## BaMgCu2 (P63/mmc)
r2SCAN results
shear modulus of elasticity: 13.9 GPa
Young's modulus: 37.3 GPa
Poisson's ratio σ: 0.34
density ρ: 4.81 g/cm^3
bulk modulus (K): 37.7 GPa
universal anisotropy index A^U: 0.76

## Sc5Rh4Al (P4/mmm)
r2SCAN results
shear modulus of elasticity: 56.6 GPa
Young's modulus: 148 GPa
Poisson's ratio σ: 0.31
density ρ: 6.44 g/cm^3
bulk modulus (K): 128 GPa
universal anisotropy index A^U: 0.11

## Zr5NbC5 (C2/m)
r2SCAN results
shear modulus of elasticity: 146 GPa
Young's modulus: 357 GPa
Poisson's ratio σ: 0.22
density ρ: 6.65 g/cm^3
bulk modulus (K): 213 GPa
universal anisotropy index A^U: 0.04

## Nb2Sb2S7 (Imm2)
r2SCAN+rVV10 results
shear modulus of elasticity: 21.4 GPa
Young's modulus: 49.9 GPa
Poisson's ratio σ: 0.17
density ρ: 3.89 g/cm^3
bulk modulus (K): 14.0 GPa
universal anisotropy index A^U: 4.6

## Ba2Mn2Sb2O (P63/mmc)
r2SCAN+rVV10 results
shear modulus of elasticity: 30.3 GPa
Young's modulus: 75.5 GPa
Poisson's ratio σ: 0.24
density ρ: 5.64 g/cm^3
bulk modulus (K): 48.9 GPa
universal anisotropy index A^U: 0.20

## Ba3Sr3As4P2 (P-62m)
r2SCAN+rVV10 results
shear modulus of elasticity: 21.7 GPa
Young's modulus: 55.5 GPa
Poisson's ratio σ: 0.28
density ρ: 4.44 g/cm^3
bulk modulus (K): 42.2 GPa
universal anisotropy index A^U: 0.08

## C5H6N2O4 (C2/c)
r2SCAN+rVV10 results
shear modulus of elasticity: 7.1 GPa
Young's modulus: 18.4 GPa
Poisson's ratio σ: 0.30
density ρ: 1.70 g/cm^3
bulk modulus (K): 15.0 GPa
universal anisotropy index A^U: 3.0

## NbNi4P2 (P42/mnm)
r2SCAN results
shear modulus of elasticity: 93.3 GPa
Young's modulus: 247 GPa
Poisson's ratio σ: 0.32
density ρ: 7.99 g/cm^3
bulk modulus (K): 230 GPa
universal anisotropy index A^U: 0.14

## YPdGa5 (P4/mmm)
r2SCAN results
shear modulus of elasticity: 41.5 GPa
Young's modulus: 107 GPa
Poisson's ratio σ: 0.29
density ρ: 7.02 g/cm^3
bulk modulus (K): 86.1 GPa
universal anisotropy index A^U: 0.28

## HfNbO4 (I41md)
r2SCAN results
shear modulus of elasticity: 85.8 GPa
Young's modulus: 229 GPa
Poisson's ratio σ: 0.33
density ρ: 7.54 g/cm^3
bulk modulus (K): 231 GPa
universal anisotropy index A^U: 1.6

## Sc2CuAl3 (R-3m)
r2SCAN results
shear modulus of elasticity: 72.2 GPa
Young's modulus: 175 GPa
Poisson's ratio σ: 0.21
density ρ: 3.81 g/cm^3
bulk modulus (K): 101 GPa
universal anisotropy index A^U: 0.04

## SrNiGa4 (Cmcm)
r2SCAN results
shear modulus of elasticity: 44.6 GPa
Young's modulus: 109 GPa
Poisson's ratio σ: 0.23
density ρ: 6.39 g/cm^3
bulk modulus (K): 66.1 GPa
universal anisotropy index A^U: 0.22

## PdAgAu (C2)
r2SCAN results
shear modulus of elasticity: 40.9 GPa
Young's modulus: 112 GPa
Poisson's ratio σ: 0.37
density ρ: 13.8 g/cm^3
bulk modulus (K): 146 GPa
universal anisotropy index A^U: 1.1

## CrPd5Cu4 (P4/mmm)
r2SCAN results
shear modulus of elasticity: 47.3 GPa
Young's modulus: 130 GPa
Poisson's ratio σ: 0.37
density ρ: 10.3 g/cm^3
bulk modulus (K): 167 GPa
universal anisotropy index A^U: 8.1

## Ca2P2S6 (R-3)
r2SCAN+rVV10 results
shear modulus of elasticity: 14.8 GPa
Young's modulus: 37.0 GPa
Poisson's ratio σ: 0.25
density ρ: 2.35 g/cm^3
bulk modulus (K): 20.4 GPa
universal anisotropy index A^U: 2.7

## TiCr2AlC2 (P63/mmc)
r2SCAN results
shear modulus of elasticity: 136 GPa
Young's modulus: 320 GPa
Poisson's ratio σ: 0.18
density ρ: 5.04 g/cm^3
bulk modulus (K): 167 GPa
universal anisotropy index A^U: 0.01
lab value: shear modulus 133 GPa (ceramic), Young's modulus 315 GPa (ceramic), density 5.04 g/cm³ (ceramic)

## Mg12RhZn6 (R-3)
r2SCAN results
shear modulus of elasticity: 21.3 GPa
Young's modulus: 56.4 GPa
Poisson's ratio σ: 0.33
density ρ: 3.69 g/cm^3
bulk modulus (K): 53.6 GPa
universal anisotropy index A^U: 2.5

## TlHoS2 (R-3m)
r2SCAN+rVV10 results
shear modulus of elasticity: 31.1 GPa
Young's modulus: 78.4 GPa
Poisson's ratio σ: 0.26
density ρ: 7.09 g/cm^3
bulk modulus (K): 54.1 GPa
universal anisotropy index A^U: 0.62

## LiBa3TaO6 (R-3c)
r2SCAN results
shear modulus of elasticity: 31.3 GPa
Young's modulus: 84.5 GPa
Poisson's ratio σ: 0.35
density ρ: 6.52 g/cm^3
bulk modulus (K): 91.5 GPa
universal anisotropy index A^U: 1.9

## Mn(N2H4)(SO4) (Pccn)
r2SCAN results
shear modulus of elasticity: 23.5 GPa
Young's modulus: 58.5 GPa
Poisson's ratio σ: 0.24
density ρ: 2.67 g/cm^3
bulk modulus (K): 37.0 GPa
universal anisotropy index A^U: 0.31

## CuAuTe4 (P2/c)
r2SCAN+rVV10 results
shear modulus of elasticity: 26.1 GPa
Young's modulus: 64.5 GPa
Poisson's ratio σ: 0.23
density ρ: 7.99 g/cm^3
bulk modulus (K): 37.0 GPa
universal anisotropy index A^U: 1.2
lab value: CuAuTe4 (kostovite): density 8.43 g/cm³

## Al(TeO3)F (P21/c)
r2SCAN results
shear modulus of elasticity: 59.0 GPa
Young's modulus: 145 GPa
Poisson's ratio σ: 0.23
density ρ: 5.04 g/cm^3
bulk modulus (K): 84.1 GPa
universal anisotropy index A^U: 0.55

## Mg5Ag6Ge (Immm)
r2SCAN results
shear modulus of elasticity: 22.3 GPa
Young's modulus: 60.6 GPa
Poisson's ratio σ: 0.36
density ρ: 6.51 g/cm^3
bulk modulus (K): 72.7 GPa
universal anisotropy index A^U: 10

## A15 Mo3Si
r2SCAN results
shear modulus of elasticity: 140 GPa
Young's modulus: 357 GPa
Poisson's ratio σ: 0.28
density ρ: 9.00 g/cm^3
bulk modulus (K): 265 GPa
universal anisotropy index A^U: 0.17
lab value: Young's modulus 294.2 GPa (293 K), density 8.9 g/cm³ (A15)